{"formula": "Ba2IrPdIn4", "sg": "Amm2", "case": "(010) surface, 9.0 Å film", "xc": "r2SCAN", "average nearest-neighbour interatomic distance [Å]": 2.799, "separation of the film's two opposite outermost atomic planes [Å]": 7.165, "minimum atomic pair distance r_min [Å]": 2.686}
{"formula": "(010) monoclinic CsPdBr3 surface", "sg": "No. 12", "case": "16.1 Å thick", "xc": "HSE06", "average nearest-neighbour interatomic distance [Å]": 2.685, "separation of the film's two opposite outermost atomic planes [Å]": 14.39, "minimum atomic pair distance r_min [Å]": 2.417}
{"formula": "(001) tetragonal Co8Al surface", "sg": "No. 139", "case": "5.2 Å thick", "xc": "r2SCAN", "average nearest-neighbour interatomic distance [Å]": 2.451, "separation of the film's two opposite outermost atomic planes [Å]": 3.653, "minimum atomic pair distance r_min [Å]": 2.442}
{"formula": "(110) tetragonal Fe5AlSi4 surface", "sg": "No. 123", "case": "7.8 Å thick", "xc": "PBEsol", "average nearest-neighbour interatomic distance [Å]": 2.332, "separation of the film's two opposite outermost atomic planes [Å]": 6.053, "minimum atomic pair distance r_min [Å]": 2.295}
{"formula": "(100) tetragonal HfCu4Zn4 surface", "sg": "No. 139", "case": "12.6 Å thick", "xc": "r2SCAN", "average nearest-neighbour interatomic distance [Å]": 2.562, "separation of the film's two opposite outermost atomic planes [Å]": 11.38, "minimum atomic pair distance r_min [Å]": 2.499}
{"formula": "(100) tetragonal Ag5F4Br surface", "sg": "No. 87", "case": "7.8 Å thick", "xc": "HSE06", "average nearest-neighbour interatomic distance [Å]": 2.346, "separation of the film's two opposite outermost atomic planes [Å]": 6.898, "minimum atomic pair distance r_min [Å]": 2.255}
{"formula": "(100) orthorhombic iridium tetrafluoride surface", "sg": "No. 43", "case": "7.0 Å thick", "xc": "PBEsol", "average nearest-neighbour interatomic distance [Å]": 1.865, "separation of the film's two opposite outermost atomic planes [Å]": 8.939, "minimum atomic pair distance r_min [Å]": 1.831}
{"formula": "La3RuIn", "case": "(10-10) film, about 13 Å thick (on the ordered crystal's own axes), with Sc for the outermost La", "xc": "PBEsol", "average nearest-neighbour interatomic distance [Å]": 2.830, "thickness d from the bottommost to the topmost atom [Å]": 10.52, "nearest-neighbour separation between a substitutional atom and the host film [Å]": 2.451}
{"formula": "monoclinic CuRuBr6", "sg": "No. 12", "case": "2D sheet, layer count 1", "xc": "r2SCAN+D3(BJ)", "average nearest-neighbour interatomic distance [Å]": 2.416, "thickness d from the bottommost to the topmost atom [Å]": 3.371, "a-axis length [Å]": 7.221, "unit-cell edge length b [Å]": 11.07}
{"formula": "(001) orthorhombic HfTi5Ga6 surface", "sg": "No. 71", "case": "17.9 Å thick", "xc": "r2SCAN", "average nearest-neighbour interatomic distance [Å]": 2.779, "separation of the film's two opposite outermost atomic planes [Å]": 16.14, "minimum atomic pair distance r_min [Å]": 2.737}
{"formula": "(010) monoclinic RbTlCdSe2 surface", "sg": "No. 12", "case": "6.6 Å thick", "xc": "PBEsol", "average nearest-neighbour interatomic distance [Å]": 2.806, "separation of the film's two opposite outermost atomic planes [Å]": 4.981, "minimum atomic pair distance r_min [Å]": 2.577}
{"formula": "(11-20) rhombohedral In3Al2PSb4 surface", "sg": "No. 160", "case": "4.4 Å thick", "xc": "r2SCAN", "average nearest-neighbour interatomic distance [Å]": 2.599, "separation of the film's two opposite outermost atomic planes [Å]": 3.109, "minimum atomic pair distance r_min [Å]": 2.317}
{"formula": "(100) orthorhombic Ag2SnSTe2 surface", "sg": "No. 36", "case": "13.2 Å thick", "xc": "HSE06", "average nearest-neighbour interatomic distance [Å]": 2.598, "separation of the film's two opposite outermost atomic planes [Å]": 11.42, "minimum atomic pair distance r_min [Å]": 2.504}
{"formula": "(100) orthorhombic Ni4GeSi3 surface", "sg": "No. 31", "case": "8.3 Å thick", "xc": "r2SCAN", "average nearest-neighbour interatomic distance [Å]": 2.253, "separation of the film's two opposite outermost atomic planes [Å]": 6.953, "minimum atomic pair distance r_min [Å]": 2.206}
{"formula": "(010) orthorhombic In3Ga2As3Sb2 surface", "sg": "No. 44", "case": "4.3 Å thick", "xc": "r2SCAN", "average nearest-neighbour interatomic distance [Å]": 2.567, "separation of the film's two opposite outermost atomic planes [Å]": 3.579, "minimum atomic pair distance r_min [Å]": 2.390}
{"formula": "TiMnIrZn", "case": "(110) surface slab, ~8 Å thick, outermost Ti replaced by Ta", "xc": "PBEsol", "average nearest-neighbour interatomic distance [Å]": 2.512, "thickness d from the bottommost to the topmost atom [Å]": 7.261, "nearest-neighbour separation between a substitutional atom and the host film [Å]": 2.405}
{"formula": "ZnTa2O6", "sg": "P42/mnm", "case": "(100) surface, 9.5 Å film", "xc": "HSE06", "average nearest-neighbour interatomic distance [Å]": 1.904, "separation of the film's two opposite outermost atomic planes [Å]": 9.266, "minimum atomic pair distance r_min [Å]": 1.843}
{"formula": "(0001) hexagonal BaSn3 surface", "sg": "No. 194", "case": "8.1 Å thick", "xc": "r2SCAN", "average nearest-neighbour interatomic distance [Å]": 3.194, "separation of the film's two opposite outermost atomic planes [Å]": 5.284, "minimum atomic pair distance r_min [Å]": 3.020}
{"formula": "(110) monoclinic RbHgF2Br surface", "sg": "No. 11", "case": "7.8 Å thick", "xc": "r2SCAN", "average nearest-neighbour interatomic distance [Å]": 2.346, "separation of the film's two opposite outermost atomic planes [Å]": 5.900, "minimum atomic pair distance r_min [Å]": 2.115}
{"formula": "In2HfO5", "case": "(001) surface slab, around 11 Å in thickness, indices relative to the ordered structure's axes, outermost In exchanged for Sc", "xc": "PBEsol", "average nearest-neighbour interatomic distance [Å]": 2.011, "thickness d from the bottommost to the topmost atom [Å]": 8.790, "nearest-neighbour separation between a substitutional atom and the host film [Å]": 1.877}
{"formula": "(100) tetragonal SrGaN surface", "sg": "No. 129", "case": "13.2 Å thick", "xc": "r2SCAN", "average nearest-neighbour interatomic distance [Å]": 2.075, "separation of the film's two opposite outermost atomic planes [Å]": 11.39, "minimum atomic pair distance r_min [Å]": 1.794}
{"formula": "(11-20) trigonal HgBi2 surface", "sg": "No. 164", "case": "9.0 Å thick", "xc": "r2SCAN", "average nearest-neighbour interatomic distance [Å]": 2.914, "separation of the film's two opposite outermost atomic planes [Å]": 7.180, "minimum atomic pair distance r_min [Å]": 2.859}
{"formula": "(100) monoclinic Y3Sc7 surface", "sg": "No. 12", "case": "8.3 Å thick", "xc": "r2SCAN", "average nearest-neighbour interatomic distance [Å]": 3.280, "separation of the film's two opposite outermost atomic planes [Å]": 6.672, "minimum atomic pair distance r_min [Å]": 3.202}
{"formula": "(110) cubic MnRu2As surface", "sg": "No. 225", "case": "4.2 Å thick", "xc": "PBEsol", "average nearest-neighbour interatomic distance [Å]": 2.509, "separation of the film's two opposite outermost atomic planes [Å]": 2.354, "minimum atomic pair distance r_min [Å]": 2.502}